HfO4Zr [Pc, No. 7], magnesium substitutional on hafnium complexed with a tungsten substitutional on hafnium (MgHf–WHf), long-range-ordered alloy by HSE06 (remark: some electrons of Mg_Hf–W_Hf(-6) may be the host's own; Mg_Hf–W_Hf(-6) may not be converged; some electrons of W_Hf(-4) may be the host's own) → binding energy of the complex (Mg_Hf^2- + W_Hf^4- -> (Mg_Hf-W_Hf)^6-, positive means attraction) -0.88 eV
α-AlH6Na3 (001) surface, H termination above H and NaAl, from the bulk band edges by HSE06 → electron affinity (EA) 1.3 eV
AsInS3 [Pnma, No. 62], sulfur vacancy defect (VS), 4c position, (x, y, z) = (0.32, 0.25, 0.2), growth chemical potentials minimizing the defect's E_form by r2SCAN+rVV10 with HSE06 band edges → formation energy with the Fermi level at midgap 0.46 eV
Ba3LaTe4 [Cmmm], (010) surface, ending in BaLaTe2 over Te by r2SCAN+rVV10 → workfunction 2.5 eV